First-principles data

| compound | method | remark | result |
|---|---|---|---|
| I4/mmm WSi2 (001)/P42/mnm RuO2 (110) | r2SCAN+rVV10 | - | work of separation 3.78 J/m²; shortest distance across 1.62 Å; contact potential -0.816 eV |
| Pm-3m CoGa (110)/R-3m KNdTe2 (0001) | r2SCAN+rVV10 with HSE06 band edges | this method failed a lab check: a barrier's change between two metals on one substrate; 4f levels left out | electron barrier 1.77 eV; hole barrier -0.184 eV |
| Pnnm NiSb2 (101)/I4/mmm Ba2ZnN2 (001) | r2SCAN+rVV10 | this method failed a lab check: work of separation | work of separation 0.816 J/m² |
| R-3m PdCoO2 (0001)/Pnma TiSi (001) | r2SCAN+rVV10 | - | work of separation 4.92 J/m²; shortest distance across 2.28 Å; contact potential 0.613 eV |